{"formula": "ScBiPbTe4", "sg": "I-4m2, tetragonal", "xc": "GGA-PBEsol", "formation energy [eV per atom]": -0.5}
{"formula": "InGa2Al3N6", "sg": "Cm", "xc": "GGA-PBEsol", "formation energy [eV per atom]": -0.9}
{"formula": "Pb3Si", "sg": "R3m, rhombohedral", "xc": "PET-MAD-S 1.6 (machine-learned potential)", "formation energy [eV per atom]": 0.3}
{"formula": "Zn2MgO3", "sg": "Cm, monoclinic", "case": "Cm order with 39% unlike pairs", "xc": "r²SCAN", "remark": "doubtful: it includes the strain energy of another functional's geometry", "formation energy [eV per atom]": -2.1}
{"formula": "Al2KRbBr8", "sg": "Cmmm, orthorhombic", "xc": "r²SCAN+rVV10", "formation energy [eV per atom]": -1.6}
{"formula": "HgNi4Ge", "sg": "P-6m2, hexagonal", "xc": "LAK", "remark": "doubtful: it includes the strain energy of another functional's geometry", "formation energy [eV per atom]": 0.3}
{"formula": "ordered GaSb0.5As0.5", "sg": "P-4m2, tetragonal", "xc": "r²SCAN", "formation energy [eV per atom]": -0.3}
{"formula": "Tl6Au4Rb", "sg": "P-6m2, hexagonal", "xc": "vdW-DF", "remark": "doubtful: it includes the strain energy of another functional's geometry", "formation energy [eV per atom]": -0.1}